Calculated properties

- YAlO3 (yttrium orthoaluminate) (space group Pnma): TASK calculated bandgap energy 7.17 eV
- ReBeON2H (space group R3m): r2SCAN+rVV10 calculated bandgap energy 0.62 eV
- MnCoCa2Si2O10 (space group P-1): HSE06 calculated bandgap energy 1.96 eV
- Rb3NbO4 (space group P213): HSE06 calculated bandgap energy 5.10 eV
- K2Mo3Se4 (space group Pm-3m): r2SCAN calculated bandgap energy 0.17 eV
- GaHgS2Cl (space group Pmn21): HSE06 calculated bandgap energy 2.26 eV
- TlReO4 (thallium perrhenate) (space group I41/amd): r2SCAN calculated bandgap energy 3.64 eV
- Cs2Na2Bi2TeS3 (space group Pc): HSE06 calculated bandgap energy 2.02 eV
- Tl3In3SiS8 (space group Cc): HSE06 calculated bandgap energy 2.78 eV
- Sc2Te2Se (space group Fddd): HSE06 calculated bandgap energy 0.76 eV
- Bi3Ba5 (space group P63/mcm), no spin: r2SCAN+rVV10 calculated bandgap energy 0.00 eV
- Ti7O3 (space group P63): PBEsol calculated bandgap energy 0.00 eV